Simulation summary

Crystal; Space group; Theory; Remark; Result
K3Tb3HfS8; R-3m; r2SCAN+rVV10; 4f levels left out; "E_hull 5 meV atom⁻¹; crystallographic density D_x 4.29 g/cm^3; formation energy with SOC -2.115 eV/atom"
Sr4Zn6F19; I23; DFT-r2SCAN; -; E_f -3.15 eV/atom
Ru6ZnAl5; Immm; DFT-r2SCAN; -; "imaginary dielectric function ε_2 (interband only) at 3 eV 11; imaginary dielectric function ε_2 (interband only) at 5 eV 5.4"
Y3TeI7; P3m1; r2SCAN+rVV10; -; E(VB) − E(VB−1) 0.04 eV